DFT-LDA run on InCu2 in #15, -1.2% biaxial strain in the (010) plane finished: density of states within about 0.2 eV of the Fermi energy = 0.281 states/eV per atom